With HSE06 hybrid DFT, we obtain for P incorporated on the Si site (P<sub>Si</sub>) in a-Hf<sub>16.67</sub>Si<sub>16.67</sub>O<sub>66.67</sub> (mean over sites) (remark: this method failed its lab check; a learned potential made the glass) an effective electron–electron correlation energy U (charge state 0) of -2.27 eV.
With r2SCAN+rVV10, we obtain for a-Ge<sub>32</sub>P<sub>12</sub>Te<sub>18</sub>S<sub>38</sub> (remark: a learned potential made the glass) a phonon heat capacity C<sub>v</sub>(500 K) in the harmonic approximation of 0.387 J/(g K) and a phonon heat capacity C<sub>v</sub>(600 K) in the harmonic approximation of 0.391 J/(g K).